formula	symmetry	case	theory	adsorption energy of H by RPBE [eV]
RuRh4Pd2	R-3m	(0001) surface	RPBE	-0.23